Calculated properties

We ran r²SCAN on the cubic Nb$_{6}$PtCu(211) surface in Pm$\bar{3}$ and found that its surface energy is 2.42 J/m². We ran r²SCAN on the cubic CuAl$_{5}$Se$_{8}$(100) surface in F$\bar{4}$3m and found that its surface energy is 0.37 J/m². We ran r²SCAN on the tetragonal Cu$_{3}$GeS$_{4}$(001) surface in I$\bar{4}$2m and found that its surface energy is 0.64 J/m². We ran r²SCAN on the (100) surface of Er2Si2O7 in P21/c and found that its surface energy is 1.29 J/m². We ran r²SCAN on the orthorhombic Ba$_{2}$Ga$_{6}$O$_{11}$(031) surface in Pnnm (remark: may be polar) and found that its surface energy is 1.33 J/m². We ran r²SCAN+rVV10 on the (101) surface of CaNb4O8 in Cm and found that its surface energy is 1.10 J/m². We ran r²SCAN on the chalcopyrite zinc silicon arsenide(102) surface in I$\bar{4}$2d and found that its surface energy is 0.81 J/m². When the cubic Sr$_{16}$YCo$_{7}$Nb$_{8}$O$_{48}$(100) surface in Fm$\bar{3}$m (without spin polarization) is calculated with r²SCAN+U, the surface energy is 1.22 J/m². When the cubic ruthenium diselenide(201) surface in Pa$\bar{3}$ is calculated with r²SCAN+rVV10, the surface energy is 1.64 J/m². We ran r²SCAN on the orthorhombic Lu$_{2}$NiIn$_{2}$Sn$_{4}$(151) surface in Cmmm (without spin polarization) and found that its surface energy is 0.91 J/m². When the ramsdellite-type titanium dioxide(100) surface is calculated with r²SCAN+rVV10, the surface energy is 0.86 J/m². In experiments on TiO2 (rutile, P42/mnm), the mean surface energy is 2.2 J/m² (calorimetry). We ran r²SCAN on the (010) surface of Ir8As23P in Pm and found that its surface energy is 1.25 J/m².